{"formula": "ZnTl2F4", "sg": "I4/mmm", "xc": "r2SCAN", "directional harmonic mean hole mass ⟨1/mh*⟩⁻¹ [m_e]": 1.632}
{"formula": "Hg2Cd3MgTe6", "sg": "P3m1", "xc": "r2SCAN+D4", "me* [m_e]": 0.06}